Simulation summary

Task: estimate the PBEsol+DMFT result for magnesium cadmium vanadium oxide (MgCdVO$_{4}$) in Cm.
Answer: largest screened d-shell local moment in the paramagnetic phase 1.016 μB and maximum short-time (τ = 0) d-shell moment 1.551 μB